Compound & Symmetry & System & Functional & Remark & Result \\
\hline
Na2K3Br5 & C2/m, No. 12 & - & MACE-MPA-0 (machine-learned potential) & - & G_Hill 8.18 GPa; modulus of elasticity (Hill average) 20.83 GPa; Hill-averaged Poisson ratio 0.273; aggregate compressional wave velocity VP 3.073 km/s; speed of sound (shear waves, polycrystal) 1.717 km/s; Debye characteristic temperature from elastic data 176.2 K \\
CsMgBeF5 & P1, No. 1 & - & WC & - & calculated E_gap 6.26 eV \\
NbZr5N6 & P4/mmm, No. 123 & - & DFT-PBEsol & - & calculated E_gap 0.00 eV \\
K2BaSnI6 & R3, No. 146 & ε_[11-20] = +0.8%, uniaxial & DFT-HSE06 & - & frequency of the lowest Γ-point optical mode (negative values denote imaginary frequencies) 29.16 1/cm \\
HfTiZrSn & P4mm, No. 99 & lattice parameters set to HfTiNbSn values & DFT-r2SCAN & - & DOS within ~0.2 eV of EF 1.183 states/eV per atom; average vF 2.719 10⁵ m/s; polarization-averaged intraband plasma energy 3.922 eV; unscreened plasma energy in the basal plane 4.402 eV; c-axis Drude plasma frequency 2.719 eV; directionally averaged resistivity–mean free path product 11.09 10⁻¹⁶ Ω m² \\
RbYIn2F6 & R3, No. 146 & - & DFT-PBEsol & doubtful & volume 21.2 A^3/atom \\
Ti2GaN & R-3m, No. 166 & under an applied pressure of 20 GPa & DFT-r2SCAN & - & DOS within ~0.2 eV of EF 0.335 states/eV per atom; average vF 4.073 10⁵ m/s \\
Ti3Rh & Pm-3m, No. 221 & - & DFT-r2SCAN & - & mass density 6.424 g/cm^3; average distance from each atom to its closest neighbor 2.824 Å; cell parameter a 3.994 Å; Ti-site bond length averaged over the 12 nearest neighbours 2.824 Å \\